Computed values

| Crystal | Space group | System | Functional | Maximum distance from Al to its first-shell neighbors [angstrom] | Volume change [%] |
|---|---|---|---|---|---|
| AlB2N3 | Cmcm | under 2 GPa pressure | rev-vdW-DF2 | 1.818 | -4.934 |